Q: What does r2SCAN give for NaLa4Y22N26 [P4/mmm] (no spin)?
A: The formation energy per atom is -1.81 eV atom⁻¹.

Task: estimate the r2SCAN result for the (331) V2TcFe surface [Fm-3m].
Answer: WF 4.27 eV